ZrRh(010) surface (space group Cmcm, #63)
functional: BEEF-vdW, on RPBE's structures
adsorption energy of O by BEEF-vdW: -2.12 eV